Simulation summary

- free-standing HfO2 slab (parent phase: polar orthorhombic Pca21, orientation: (001), cation layers: 4), polar axis c, with 2 H2O taken up on each face per 26 Å² cell: HSE06 on r2SCAN+rVV10 geometries (remark: not checked against measurements) energy of the parent bulk crystal relative to the bulk monoclinic (P21/c) phase 72.4 meV per cation
- t-ZrO2 (112) slab in vacuum (P42/nmc, 8 cation layers), indexed on a 3.6 × 3.6 × 5.2 Å cell, with 1 HCl taken up on each face per 37 Å² cell: PBEsol on r2SCAN+rVV10 geometries (remark: not checked against measurements) energy of the parent bulk crystal relative to the bulk monoclinic (P21/c) phase 78.7 meV per cation
- free-standing Hf0.5Zr0.5O2 slab (parent phase: polar orthorhombic Pca21, orientation: (001), cation layers: 6), polar axis c, Hf and Zr in alternate planes, 1×2 cell, with 1 × (OH⁻ added on the positive face and H⁺ added on the negative face) per 53 Å² cell: one-shot HSE06 on r2SCAN+rVV10 orbitals and geometries (remark: not checked against measurements) energy of the parent bulk crystal relative to the bulk monoclinic (P21/c) phase 66.7 meV per cation